First-principles data

Task: estimate the PBEsol result for MgCd3Zn2Te6 (Cm).
Answer: formation energy -0.44 eV/atom